First-principles data

Task: estimate the the study of a defect (r2SCAN, against HSE06's band edges) result for a Mg_i center in ordered Ge0.5Si0.5O2 (space group P3_121, no. 152).
Answer: defect's formation energy in mid-gap, under the growth that favours it 1.43 eV and interstitial's formation energy in mid-gap, from its element -2.15 eV

Task: estimate the the study of a defect (r2SCAN+rVV10, against HSE06's band edges) result for interstitial F in Cd2Sn2SbAs3 (space group C2).
Answer: defect's formation energy in mid-gap, under the growth that favours it 1.05 eV and interstitial's formation energy in mid-gap, from its element -2.64 eV

Task: estimate the the study of a defect (r2SCAN, against HSE06's band edges) result for a Hg_Be center in ordered BeSn0.5Si0.5As2 (space group I-4, no. 82).
Answer: defect's formation energy in mid-gap, under the growth that favours it 0.45 eV and defect's formation energy in mid-gap on its cheapest site, under the growth that favours it 0.45 eV

Q: What does the study of a defect (r2SCAN, against HSE06's band edges, with one trapped carrier's self-interaction removed) give for a Na_Al center in Sr2Al2O5 (space group Ima2, no. 46)?
A: The defect's formation energy in mid-gap, under the growth that favours it is -1.41 eV.

Task: estimate the the study of a defect (r2SCAN, against HSE06's band edges) result for a N_As center in ZnGaAsS (space group R3m, no. 160).
Answer: defect's formation energy in mid-gap, under the growth that favours it 1.13 eV

Q: What does the study of a defect (r2SCAN, against HSE06's band edges) give for interstitial Zn in CoSbS (space group P213)?
A: The defect's formation energy in mid-gap, under the growth that favours it is 4.43 eV and the interstitial's formation energy in mid-gap, from its element is 2.99 eV.

Task: estimate the the study of a defect (r2SCAN, against HSE06's band edges) result for a Ge_Ga center in spinel ZnGa2O4 (space group Fd-3m, no. 227).
Answer: defect's formation energy in mid-gap, under the growth that favours it -1.15 eV

Q: What does the study of a defect (r2SCAN+rVV10, against HSE06's band edges) give for a B_Sb center in Sr5Sb2O2 (space group Ima2, no. 46)?
A: The defect's formation energy in mid-gap, under the growth that favours it is 2.26 eV and the defect's formation energy in mid-gap on its cheapest site, under the growth that favours it is 2.26 eV.

Q: What does the study of a defect (r2SCAN, against HSE06's band edges) give for a Sc_Ti center in LiNbO3-type ZnTiO3 (space group R3c, no. 161)?
A: The defect's formation energy in mid-gap, under the growth that favours it is 0.21 eV.

Task: estimate the the study of a defect (r2SCAN, against HSE06's band edges) result for a H_i center in ordered Ga1.5Al0.5O3 (space group P-1, no. 2).
Answer: defect's formation energy in mid-gap, under the growth that favours it 0.26 eV

Task: estimate the the study of a defect (r2SCAN, against HSE06's band edges) result for a N_i center in CuHg2BSe4 (space group I-4, no. 82).
Answer: defect's formation energy in mid-gap, under the growth that favours it 4.36 eV and interstitial's formation energy in mid-gap, from its element 1.97 eV

Q: What does the study of a defect (r2SCAN+rVV10, against HSE06's band edges) give for interstitial H in Sr4Bi2O (space group I4mm)?
A: The defect's formation energy in mid-gap, under the growth that favours it is 1.02 eV.